| formula | symmetry | measured | theory | formation energy [eV/atom] |
|---|---|---|---|---|
| cubic Laves phase ThMg2 | - | ThMg2 (phase not stated): formation enthalpy = -7.5 kcal/mol, or -0.108 eV/atom (298 K) | DFT (r2SCAN) | 0.00 |
| Sr17Ta10S42 | P1 | - | r2SCAN+rVV10 | -1.81 |